Simulation summary

## TiSi(210) slab with one As atom substituted at the Ti site 5.1 Å below its Si/Ti-terminated surface, axes b < c < a
r2SCAN+rVV10 on rescaled rev-vdW-DF2 geometries results
remark: the same calculation in rev-vdW-DF2 missed its lab check on pure metals
substitution energy (As taken from gaseous AsH3 minus 3/2 H2, Ti returned to solid Ti): 3.66 eV

## Ir in place of one Rh atom 0.7 Å below the stepped Rh(211) surface
RPBE on rescaled rev-vdW-DF2 geometries results
remark: the same calculation in rev-vdW-DF2 missed its lab check on pure metals
substitution energy (Ir taken from solid Ir, Rh returned to solid Rh): 0.01 eV
segregation energy (from the like site 4.5 Å deep, negative if this site is favored): 0.09 eV